Calculated properties

formula  space group  case  theory  remark  result
Cu2CdSiSe4  Pmn21  +1% uniaxial strain along [010]  SevenNet-l3i5 (machine-learned potential)  -  elastic strain energy 0.369 meV/atom; stress along the uniaxial loading direction (positive for tension) 0.514 GPa
MgZrIrIn  F-43m, #216  -1.5% [110] uniaxial strain  DFT (PBEsol)  -  elastic strain energy 1.639 meV/atom; stress along the uniaxial loading direction (positive for tension) -1.955 GPa
Li2TeIBr5  Cm, #8  +1% [100] uniaxial strain  r2SCAN+D3(BJ)  -  elastic strain energy 0.314 meV/atom; stress along the uniaxial loading direction (positive for tension) 0.343 GPa
Ba2LaTaO6  R-3, #148  +2.4% [1-100] uniaxial strain  DFT (PBEsol)  doubtful: a reported test of magnetic order or of stability may not show what is said of it  elastic strain energy 1.828 meV/atom
MgCu2SiSe4  Pmn21, #31  -1.2% [010] uniaxial strain  DFT (r2SCAN)  -  elastic strain energy 0.677 meV/atom; stress along the uniaxial loading direction (positive for tension) -0.821 GPa
CaO2  Cmcm  +3% biaxial strain in the (001) plane  DFT (r2SCAN)  -  elastic strain energy 10.49 meV/atom; average in-plane stress (σ_xx + σ_yy)/2 (tensile > 0) 4.042 GPa
MgAl2O4 spinel  Fd-3m  -0.8% uniaxial strain along [110]  DFT (PBEsol)  -  elastic strain energy 0.574 meV/atom; stress along the uniaxial loading direction (positive for tension) -2.163 GPa
NbRh5  Cmmm, #65  (001) plane strained biaxially by -2.4%  PET-OMAD-S (machine-learned potential)  -  elastic strain energy 23.46 meV/atom; average in-plane stress (σ_xx + σ_yy)/2 (tensile > 0) -11.47 GPa
SrSnO3  Imma, #74  strained +0.75% in shear between [010] and [100]  vdW-DF-cx  -  elastic strain energy 0.081 meV/atom; shear stress τ 0.240 GPa
AgLi2LaP2  P-3m1, #164  +3% [0001] uniaxial strain  r2SCAN+SOC  -  elastic strain energy 5.785 meV/atom; stress along the uniaxial loading direction (positive for tension) 3.342 GPa
B-Ta2O5  -  (001) plane strained biaxially by -1.5%  DFT (PBEsol)  -  elastic strain energy 4.686 meV/atom; average in-plane stress (σ_xx + σ_yy)/2 (tensile > 0) -4.229 GPa
TaInS2  P-6m2  +1.2% uniaxial strain along [0001]  PET-OMAD-S (machine-learned potential)  -  elastic strain energy 1.173 meV/atom; stress along the uniaxial loading direction (positive for tension) 1.499 GPa